Simulation summary

Task: estimate the ωB97X-D3(BJ) result for gaseous Ta(O)H (name: hydridooxotantalum) (remark: a ground state's spin is unsure).
Answer: zero-point energy 0.212 eV

Task: estimate the ωB97X-D3(BJ) result for gaseous Mn(OH)(CO)3 (name: tricarbonyl(hydroxo)manganese).
Answer: zero-point energy 1.062 eV

Q: What does ωB97X-D3(BJ) give for gaseous NiCl(NH2)⁺ (doublet, cation of: amidochloronickel) (remark: a ground state's spin is unsure)?
A: The zero-point energy is 0.682 eV, the lowest normal-mode frequency (harmonic) is 30 cm⁻¹ and the maximum harmonic wavenumber ν̃_max is 3527 cm⁻¹.

Task: estimate the ωB97X-D3(BJ) result for gaseous iPrNH2 (name: isopropylamine).
Answer: zero-point energy 3.306 eV

Q: What does ωB97X-D3(BJ) give for gaseous InHF (name: fluorohydridoindium)?
A: The zero-point energy is 0.160 eV.

Task: estimate the ωB97X-D3(BJ) result for gaseous As(iPr)Cl2⁻ (doublet, anion of: dichloro(isopropyl)arsine).
Answer: zero-point energy 2.609 eV

Task: estimate the ωB97X-D3(BJ) result for gaseous SiCl2(NiPr2) (name: dichloro(diisopropylamido)silicon).
Answer: zero-point energy 5.470 eV

Q: What does ωB97X-D3(BJ) give for gaseous AlF2Br⁺ (doublet, cation of: bromodifluoroaluminium)?
A: The zero-point energy is 0.165 eV.

Task: estimate the ωB97X-D3(BJ) result for gaseous SiFBr3 (name: tribromofluorosilane).
Answer: zero-point energy 0.196 eV, lowest normal-mode frequency (harmonic) 104 cm⁻¹ and maximum harmonic wavenumber ν̃_max 930 cm⁻¹

Q: What does ωB97X-D3(BJ) give for gaseous NiH2⁻ (doublet, anion of: nickel dihydride)?
A: The zero-point energy is 0.272 eV.

Q: What does ωB97X-D3(BJ) give for gaseous InCl2(dmp)⁻ (doublet, anion of: dichloro(3-dimethylaminopropyl)indium)?
A: The zero-point energy is 4.605 eV.

Q: What does ωB97X-D3(BJ) give for gaseous MoH⁻ (quintet, anion of: molybdenum monohydride) (remark: a ground state's spin is unsure)?
A: The zero-point energy is 0.096 eV and the ω_harm is 1553 cm⁻¹.